Simulation summary

* BiNbO4 (space group C2/c): DFT (r2SCAN) mean electron effective mass 1.40 m_e
* Ni2Mn3Sb(PO4)6 (space group P1): r2SCAN+U mean electron effective mass 2.80 m_e
* Ba₃Sb₂ (space group #164): r2SCAN+rVV10 mean electron effective mass 0.40 m_e
* Ba2InO3Cl (space group P4/nmm): DFT (r2SCAN) mean electron effective mass 0.39 m_e
* BaRb₆Br₈ (space group #225): r2SCAN+rVV10 mean electron effective mass 0.40 m_e
* KCaIrH6 (space group F-43m): DFT (r2SCAN) mean electron effective mass 0.61 m_e
* C7NBrF4 (space group Pna21): r2SCAN+rVV10 mean electron effective mass 4.90 m_e
* CaAl2Si6O16·5H2O (space group P21): DFT (r2SCAN) mean electron effective mass 0.52 m_e
* In₄TlBr₅ (space group #71): r2SCAN+rVV10 mean electron effective mass 0.29 m_e
* PuIn₂NaBr₆ (space group #146): r2SCAN+rVV10 mean electron effective mass 28.00 m_e
* NiCeNa₂F₈ (space group #2): r2SCAN+U mean electron effective mass 13.00 m_e
* TcY₆O₁₂ (space group #148): DFT (r2SCAN) mean electron effective mass 5.10 m_e
* Hf₂Ba₃Se₇ (space group #139): r2SCAN+rVV10 mean electron effective mass 0.25 m_e
* CdRbB₃O₆ (space group #15): DFT (r2SCAN) mean electron effective mass 0.59 m_e
* CrMg₃₀CuO₃₂ (space group #123): r2SCAN+U mean electron effective mass 44.00 m_e
* FeMg₂O₃ (space group #8): r2SCAN+U mean electron effective mass 1.00 m_e
* Sr2CrAmO6 (space group P21/c): r2SCAN+U mean electron effective mass 2.80 m_e
* Ga2Te2BrCl (space group Cm): r2SCAN+rVV10 mean electron effective mass 0.33 m_e
* Cr₂AcNaO₈ (space group #119): DFT (r2SCAN) mean electron effective mass 1.50 m_e
* NaTlCa2Cl6 (space group R3): r2SCAN+rVV10 mean electron effective mass 0.96 m_e
* TiNa₂Cl₄ (space group #55): r2SCAN+U mean electron effective mass 27.00 m_e
* K3SmDy2S6 (space group C2/m): r2SCAN+rVV10 mean electron effective mass 0.55 m_e
* GeS (space group #186): r2SCAN+rVV10 mean electron effective mass 0.39 m_e
* C₁₁H₁₁N₃O₄ (space group #2): r2SCAN+rVV10 mean electron effective mass 3.50 m_e